DFT results

| formula | space group | system | method | remark | result |
|---|---|---|---|---|---|
| antiferrodistortive SrTiO3 | - | Cu dopant on a Ti site, total magnetic moment 0 μB for q = +1 and 1 μB for q = 0 | HSE06 | a lower electronic state was found; depends on the cell's size; may include a distortion of the host itself; such energies were too low in their lab check | Eem for electron capture at q = +1 (vertical, if radiative) 1.34 eV; vertical valence-band-to-defect transition energy, initial charge +1 2.02 eV |
| CuAu-I ordered In0.5Ga0.5As | #115 | Cr dopant on a Ga site, total magnetic moment 3 μB for q = 0 and 4 μB for q = -1 | HISS | such values missed their lab check | Eem for electron capture at q = 0 (vertical, if radiative) 0.50 eV; vertical valence-band-to-defect transition energy, initial charge 0 0.44 eV |
| baddeleyite (ZrO2) | - | Zr self-interstitial, total magnetic moment 0 μB for q = +4 and 1 μB for q = +3 | HSE06 | an unsure charge correction; such energies were too low in their lab check | Eem for electron capture at q = +4 (vertical, if radiative) 1.49 eV; vertical defect-to-conduction-band transition energy, initial charge +3 3.16 eV |
| beta-Ga2O3 | C2/m | Re on Ga's site, on the Ga site with 6 O neighbours at a mean 2.00 Å, net spin 0 μB at charge +4 and 1 μB at charge +3, in a metastable form at charge +4 | DD-r2SCAN | such values missed their lab check | Eem for electron capture at q = +4 (vertical, if radiative) 3.39 eV |
| α-Al2O3 | R-3c | vanadium (V, which isn't a vacancy) on Al's site, net spin 2 μB at charge 0 and 3 μB at charge -1 | HSE06 | such energies were too low in their lab check | Eem for electron capture at q = 0 (vertical, if radiative) 1.87 eV; vertical defect-to-conduction-band transition energy, initial charge -1 4.19 eV; vertical transition energy for radiative hole capture, initial charge state -1 3.93 eV; vertical valence-band-to-defect transition energy, initial charge 0 6.25 eV |
| C-type Y2O3 | - | Cu dopant on an Y site, on Y bonded to 6 O at 2.28 Å on average, magnetization 2 μB per cell at charge 0 and 1 μB per cell at charge -1, not the lowest-energy form at charge 0 | HSE06 | such energies were too low in their lab check | Eem for electron capture at q = 0 (vertical, if radiative) 3.24 eV; vertical defect-to-conduction-band transition energy, initial charge -1 5.47 eV |
| monoclinic HfO2 | - | pair made of a S dopant on an O site and an O vacancy defect, on O bonded to 3 Hf at 2.08 Å on average and O bonded to 3 Hf at 2.08 Å on average, magnetization 0 μB per cell at charge +2 and 1 μB per cell at charge +1, not the lowest-energy form at charge +1 | HSE06 | it has rearranged away from the named sites; the host also self-traps holes; such energies were too low in their lab check | vertical transition energy for radiative hole capture, initial charge state +1 3.17 eV; vertical valence-band-to-defect transition energy, initial charge +2 5.32 eV |
| wurtzite ZnO | - | pair made of a N dopant on an O site and H at an interstitial site, M_tot = 1 μ_B at q = +1, M_tot = 0 μ_B at q = 0, metastable state at q = 0 | HSE06 | such energies were too low in their lab check | Eem for electron capture at q = +1 (vertical, if radiative) 1.07 eV; vertical valence-band-to-defect transition energy, initial charge +1 1.47 eV |
| diamond cubic Si | #227 | pair made of Pt at a substitutional site and C at an interstitial site, M_tot = 1 μ_B at q = +1, M_tot = 0 μ_B at q = 0, metastable state at q = 0 | HISS | the same atoms are lower as another defect; a lower electronic state was found; such values missed their lab check | Eem for electron capture at q = +1 (vertical, if radiative) 0.68 eV; vertical defect-to-conduction-band transition energy, initial charge 0 0.91 eV; vertical transition energy for radiative hole capture, initial charge state 0 0.51 eV; vertical valence-band-to-defect transition energy, initial charge +1 0.75 eV |
| quartz (SiO2) | #154 | pair made of a Hf dopant on a Si site and F at an interstitial site, M_tot = 0 μ_B at q = +1, M_tot = 1 μ_B at q = 0, metastable state at q = +1 | HSE06 | the same atoms are lower as another defect; such energies were too low in their lab check | Eem for electron capture at q = +1 (vertical, if radiative) 2.84 eV; vertical valence-band-to-defect transition energy, initial charge +1 4.98 eV |
| zinc-blende Si0.5Ge0.5 | #216 | pair made of a Ga dopant on a Si site and a Ge vacancy defect, atomically ordered alloy, net magnetization 0 μB/cell (q = +1), 1 μB/cell (q = 0) | r2SCAN | the same atoms are lower as another defect; one charge would lose its carrier to a band; such energies were too low in their lab check | Eem for electron capture at q = +1 (vertical, if radiative) 0.75 eV |
| β-Si3N4 | - | pair made of an Al dopant on a Si site and a C dopant on a Si site, M_tot = 1 μ_B at q = 0, M_tot = 0 μ_B at q = -1, metastable state at q = 0 | DD-r2SCAN | such values missed their lab check | Eem for electron capture at q = 0 (vertical, if radiative) 4.47 eV; vertical defect-to-conduction-band transition energy, initial charge -1 6.39 eV; vertical transition energy for radiative hole capture, initial charge state -1 0.56 eV; vertical valence-band-to-defect transition energy, initial charge 0 2.48 eV |
| 4H-SiC | P63mc | B on C's site next to Mg on Si's site, on the quasi-cubic site of C and the quasi-cubic site of Si, net spin 1 μB at charge +2 and 2 μB at charge +1 | DD-r2SCAN | it has rearranged away from the named sites; one charge is never the lowest (negative U); the same atoms are lower as another defect; such values missed their lab check | Eem for electron capture at q = +2 (vertical, if radiative) 1.41 eV; vertical defect-to-conduction-band transition energy, initial charge +1 2.34 eV; vertical transition energy for radiative hole capture, initial charge state +1 1.16 eV; vertical valence-band-to-defect transition energy, initial charge +2 2.09 eV |
| bixbyite In2O3 | Ia-3 | interstitial H next to interstitial O, net spin 1 μB at charge 0 and 0 μB at charge -1 | DD-r2SCAN | one charge is never the lowest (negative U); the host also self-traps holes; such values missed their lab check | vertical transition energy for radiative hole capture, initial charge state -1 0.89 eV |
| BN | #216 | Mn dopant on a B site, total magnetic moment 4 μB for q = 0 and 5 μB for q = -1 | HSE06 | such energies were too low in their lab check | Eem for electron capture at q = 0 (vertical, if radiative) 2.33 eV; vertical defect-to-conduction-band transition energy, initial charge -1 3.47 eV; vertical transition energy for radiative hole capture, initial charge state -1 2.32 eV; vertical valence-band-to-defect transition energy, initial charge 0 3.46 eV |
| rock-salt MgO | - | Mg vacancy defect, total magnetic moment 4 μB for q = +2 and 3 μB for q = +1 | r2SCAN | the spin is unsure; one charge would lose its carrier to a band; depends on the cell's size; such energies were too low in their lab check | Eem for electron capture at q = +2 (vertical, if radiative) 5.63 eV; vertical valence-band-to-defect transition energy, initial charge +2 0.06 eV |